{"formula": "(100)-oriented VBiO3 surface", "sg": "Pnma, orthorhombic", "case": "t_film = 11.2 Å", "xc": "MS-B86bl", "maximum local spin moment [Bohr magnetons]": 1.940}
{"formula": "(101)-oriented Cu2CoBr4 surface", "sg": "I-42m, tetragonal", "case": "t_film = 4.9 Å", "xc": "r2SCAN meta-GGA", "maximum local spin moment [Bohr magnetons]": 2.482}
{"formula": "molybdenum dichloride dioxide (MoO2Cl2)", "case": "F_O defect (site 2 of 2) in a sheet, 1/8 substitution", "xc": "HSEsol", "remark": "doubtful: the result may have an error that comes from the set-up or the analysis", "maximum local spin moment [Bohr magnetons]": 0.252}
{"formula": "iron chlorine boracite (Fe3B7O13Cl)", "sg": "R3c, rhombohedral", "xc": "DFT (PBEsol)", "maximum local spin moment [Bohr magnetons]": 3.443}
{"formula": "Fr2CrSe2", "sg": "Ibam, orthorhombic", "xc": "HISS", "maximum local spin moment [Bohr magnetons]": 3.602}
{"formula": "LaFe3B4O12", "sg": "R32", "xc": "r2SCAN+rVV10", "remark": "not the ground state", "maximum local spin moment [Bohr magnetons]": 4.192}
{"formula": "double perovskite Sr2CeIrO6", "xc": "HSE06 hybrid DFT", "maximum local spin moment [Bohr magnetons]": 0.523}
{"formula": "W3MoS2Se6", "sg": "Cm, monoclinic", "case": "S_W^{0} defect (next to 6 Se), 24-atom supercell", "xc": "DFT-LDA", "maximum local spin moment [Bohr magnetons]": 0.000}
{"formula": "Ca2MnV2O8", "sg": "C2/m", "xc": "rMS-RPBEl", "maximum local spin moment [Bohr magnetons]": 2.769}
{"formula": "PbMnBr4", "sg": "P2/m, monoclinic", "case": "isolated sheet, number of layers: 1", "xc": "r2SCAN+D3(BJ)+SOC", "maximum local spin moment [Bohr magnetons]": 4.535, "maximum absolute m_orb over all atomic sites [Bohr magnetons]": 0.006}
{"formula": "VNbO4", "sg": "P2/c, monoclinic", "xc": "vdW-DF2", "maximum local spin moment [Bohr magnetons]": 1.737}
{"formula": "(11-20)-oriented Cr2InCl6 surface", "sg": "P-31m, trigonal", "case": "t_film = 6.2 Å", "xc": "DFT-LDA", "maximum local spin moment [Bohr magnetons]": 3.236}
{"formula": "H4MnO2Cl2", "sg": "C2/m", "xc": "SCAN", "remark": "not the ground state", "maximum local spin moment [Bohr magnetons]": 4.545}
{"formula": "Cs3CoCl5", "sg": "I4/mcm", "xc": "AM05+U", "maximum local spin moment [Bohr magnetons]": 2.594, "experiment": "ordered moment 3.2 μB (tetragonal, for Co, neutron diffraction)"}
{"formula": "(100)-oriented Cs4RuO4 surface", "sg": "I4/m, tetragonal", "case": "t_film = 12.8 Å", "xc": "HSE06 hybrid DFT", "remark": "not the ground state", "maximum local spin moment [Bohr magnetons]": 1.172}
{"formula": "YAsS", "sg": "Pnma, orthorhombic", "case": "P_S defect, 1/16 substitution", "xc": "r2SCAN meta-GGA", "maximum local spin moment [Bohr magnetons]": 0.457}
{"formula": "Mg2VO4", "sg": "Fd-3m", "xc": "HISS", "maximum local spin moment [Bohr magnetons]": 0.821}
{"formula": "(11-20)-oriented hexagonal gadolinium oxide surface", "case": "t_film = 5.6 Å", "xc": "HISS", "maximum local spin moment [Bohr magnetons]": 6.926}
{"formula": "Cs2NaErF6", "sg": "I4/mmm, tetragonal", "xc": "r2SCAN-L", "remark": "not the ground state", "maximum local spin moment [Bohr magnetons]": 2.837}
{"formula": "Bi4Si3O12", "sg": "I-43d", "case": "Te substituting for Bi, 1 in 8", "xc": "DFT (PBEsol)", "remark": "doubtful: the result may have an error that comes from the set-up or the analysis", "maximum local spin moment [Bohr magnetons]": 0.194}
{"formula": "Sc12CuIn3", "sg": "P4/mmm", "case": "Pb substituting for In (site 1 of 2), 1 in 6", "xc": "DFT (PBEsol)", "maximum local spin moment [Bohr magnetons]": 0.490}
{"formula": "osmium tetrabromide (OsBr4)", "sg": "Cmmm, orthorhombic", "xc": "r2SCAN+rVV10", "maximum local spin moment [Bohr magnetons]": 1.397}
{"formula": "(100)-oriented CaFeSn3 surface", "sg": "I4mm, tetragonal", "case": "t_film = 9.4 Å", "xc": "r2SCAN meta-GGA", "remark": "doubtful: the cells may differ in a second way, such as a distortion that only some of them made, so their differences needn't come from the stated change", "maximum local spin moment [Bohr magnetons]": 2.431}
{"formula": "Pt3AgCu8", "case": "(001) slab, ≈13-Å-thick layer, film plane {111} in the underlying cubic frame, outermost Cu exchanged for Co", "xc": "DFT (PBEsol)", "maximum local spin moment [Bohr magnetons]": 1.929}
{"formula": "VPt2S3Se3", "sg": "Cm, monoclinic", "case": "isolated sheet, 2-layer slab", "xc": "r2SCAN+D3(BJ)", "maximum local spin moment [Bohr magnetons]": 1.327}
{"formula": "(010)-oriented double perovskite La2ZnRhO6 surface", "case": "t_film = 11.3 Å", "xc": "r2SCAN meta-GGA", "maximum local spin moment [Bohr magnetons]": 0.542}
{"formula": "ScHfIrCo", "sg": "F-43m, cubic", "xc": "DFT (PBEsol)", "remark": "doubtful: the run may have ended in a false, metastable or unconverged electronic or spin state", "maximum local spin moment [Bohr magnetons]": 0.000}
{"formula": "Ba2NiF6", "sg": "P-3m1", "case": "(10-10) surface, 9.9 Å film", "xc": "SOGGA", "maximum local spin moment [Bohr magnetons]": 1.658}
{"formula": "UVC2", "sg": "Pnma", "case": "(100) surface, 5.5 Å film", "xc": "PBEsol+SOC", "remark": "doubtful: differences from other cells or methods may come from unequal k-meshes, smearings or other settings", "maximum local spin moment [Bohr magnetons]": 1.127}
{"formula": "SrScSb", "sg": "I4/mmm", "case": "Ti substituting for Sc, 1 in 10", "xc": "r2SCAN meta-GGA", "remark": "doubtful", "maximum local spin moment [Bohr magnetons]": 1.956}
{"formula": "(010)-oriented Mn2HfWO8 surface", "sg": "Cmmm, orthorhombic", "case": "t_film = 3.5 Å", "xc": "r2SCAN+rVV10", "remark": "not the ground state", "maximum local spin moment [Bohr magnetons]": 3.426}
{"formula": "CaV2O5", "sg": "Pmmn, orthorhombic", "xc": "r2SCAN meta-GGA", "remark": "not the ground state", "maximum local spin moment [Bohr magnetons]": 0.780}